{"formula": "4H-SiC", "sg": "P6₃mc, no. 186", "case": "complex of a B substitutional on C and the Si vacancy (B(C)–V(Si)), h site of Si, k site of C, net magnetization 1 μB in the +2 charge state and 0 μB in the +1 charge state, +1 charge state in a metastable structure", "xc": "r2SCAN + one-dimensional multiphonon theory with HSE06 coupling", "remark": "it has rearranged away from the named sites; a lower state was found; one charge is never the lowest (negative U); the same atoms are lower as another defect; from an extrapolated curve; other routes probably dominate; such values missed their lab check badly, and real capture can be far faster", "direct multiphonon capture cross-section at 300 K (electron capture at charge +2) [cm²]": 4.5e-22}